Calculations on Al2AsSb in R3m (+1% uniaxial strain along [11-20]) with optB88-vdW yield a computed band gap of 0.38 eV.
Calculations on Y₃Sb₃V₂O₁₄ in C2, No. 5 with r²SCAN yield a magnetic moment of 0.00 Bohr magnetons per atom.
Calculations on Hf₂ZrTi₂N₅ (hafnium zirconium titanium nitride) in R3̄m, No. 166 (uniaxially strained by -0.75% along [0001]) with PBE yield a computed band gap of 0.00 eV.
With PBEsol, we obtain for Cd₂SSe in R3m, No. 160 ((0001) in-plane biaxial strain of +1.5%, no out-of-plane cell relaxation) (remark: without LO-TO splitting) a highest-frequency Γ mode without LO–TO splitting of 253 cm⁻¹.
With PET-OMat-S (machine-learned potential), we obtain for V₃Si₄As₂ in C222, No. 21 a cell volume per atom of 13.5 Å³ per atom.
With LDA, we obtain for SnGeSe₄ in P3̄m1, No. 164 ((0001)-plane biaxial strain: +1%) a density of states within about 0.2 eV of the Fermi energy of 0.170 states/eV per atom.
With PBE, we obtain for NaLiNb₂O₆ (sodium lithium niobium oxide) in R3, No. 146 (uniaxial ε_[0001] = +3%, ε_⊥ = 0) (remark: doubtful: the result may have an error that comes from the set-up or the analysis) an electron effective mass of 1.54 m0.
With TPSS, we obtain for YSc₄AlN₆ (yttrium scandium aluminum nitride) in P4mm, No. 99 (remark: doubtful: the average over energy may be far from the value at the Fermi level itself, and can even change the other way) a density of states within about 0.4 eV of the Fermi energy of 0.031 states/eV per atom.
With PBE, we obtain for B2 IrAl in Pm3̄m, No. 221 a cell volume per atom of 13.7 Å³ per atom.
With PBEsol, we obtain for HfTaNbN₃ (hafnium tantalum niobium nitride) in Imm2, No. 44 (P = 4 GPa) a density of states within about 0.2 eV of the Fermi energy of 0.329 states/eV per atom.
With PBEsol, we obtain for Ga₂In₃BN₆ in Amm2, No. 38 a ρ of 7.340 g/cm³, a nearest-neighbor distance averaged over all atoms of 1.950 angstrom, a cell parameter a of 4.428 angstrom, a length of lattice vector b of 4.471 angstrom, a lattice constant c of 13.23 angstrom and a ⟨d_NN⟩ (B site, 6-fold coordination) of 2.016 angstrom.
With rigid-ion Morse (force field), we obtain for Sr₂ZrTiO₆ (strontium zirconium titanium oxide) in Amm2, No. 38 (remark: doubtful) a lowest optical-branch frequency at the BZ center (negative for an imaginary mode) of 93.25 cm⁻¹.
Calculations on bixbyite Al₂O₃ in Ia3̄, No. 206 with HSE06@PBE yield a computed direct gap E_g,dir of 7.048 eV. In experiments on Al2O3 (α (sapphire), R-3c), the band gap is 8.8 eV.
With LDA, we obtain for zinc-blende SiGe in F-43m a G_VRH of 62.53 GPa, an E_VRH of 151.0 GPa, a total-energy difference E − E_Imm2 of 9.47 meV atom⁻¹, a Poisson's ratio ν_H in the Hill approximation of 0.207 and a calculated Vickers hardness (empirical relation) of 9.442 GPa.
With PBEsol, we obtain for TaVNb₂O₁₀ (tantalum vanadium niobium oxide) in Cm, No. 8 (P = 10 GPa) an electron effective mass of 0.70 m0.
With PBE+D3(BJ), we obtain for W₂Mo₂Se₇Te in Pm, No. 6 ((001) in-plane biaxial strain of +2%, no out-of-plane cell relaxation) a nearest-neighbor distance averaged over all atoms of 2.561 angstrom, a shortest Mo nearest-neighbour distance of 2.545 angstrom and a distance from Mo to its farthest first-shell neighbor of 2.551 angstrom.
With GLLB-SC, we obtain for TiSi₂C₃ in P3m1, No. 156 ((0001) in-plane biaxial strain of -4.5%, no out-of-plane cell relaxation) a computed direct gap E_g,dir of 1.890 eV.
With PBE+D3(BJ), we obtain for HfSn3S8 in P2/m (-0.5% biaxial strain in the (001) plane) an elastic strain energy of 0.571 meV atom⁻¹ and an average in-plane stress (tensile positive) of -0.760 GPa.
With PBE, we obtain for Hf₂Ti₂C₃N in R3̄m, No. 166 (uniaxially strained by +1.5% along [0001]) a cell parameter a of 3.169 angstrom, a lattice constant c of 31.25 angstrom, a ρ of 9.215 g/cm³, a nearest-neighbor distance averaged over all atoms of 2.228 angstrom, a shortest Hf nearest-neighbour distance of 2.230 angstrom and a distance from Hf to its farthest first-shell neighbor of 2.314 angstrom.
Calculations on TiWO5 in Pm (-1.2% uniaxial strain along [001]) with PBEsol yield a cell parameter a of 6.143 angstrom, a length of lattice vector b of 3.709 angstrom, a lattice constant c of 7.247 angstrom, a ρ of 6.277 g/cm³, a nearest-neighbor distance averaged over all atoms of 1.862 angstrom and a shortest W nearest-neighbour distance of 1.777 angstrom.
With rev-vdW-DF2, we obtain for HfSnS₂Se₂ in P3m1, No. 156 a computed direct gap E_g,dir of 0.884 eV.
Calculations on ZrVSiGe in Pmm2, No. 25 ((001)-plane biaxial strain: +2.4%) with PBEsol yield a density of states within about 0.2 eV of the Fermi energy of 0.848 states/eV per atom, an elastic strain energy of 12.36 meV atom⁻¹ and an average in-plane stress (tensile positive) of 5.162 GPa.
Calculations on WMoSSe₃ in P3m1, No. 156 ((0001)-plane biaxial strain: -0.75%) with GFN1-xTB (tight binding) yield a computed direct gap E_g,dir of 1.615 eV.
With PBEsol, we obtain for ScAlN2 in P3m1 a ρ of 3.382 g/cm³, a nearest-neighbor distance averaged over all atoms of 1.952 angstrom, a cell parameter a of 3.305 angstrom, a lattice constant c of 10.38 angstrom and a ⟨d_NN⟩ (Sc site, 4-fold coordination) of 2.051 angstrom.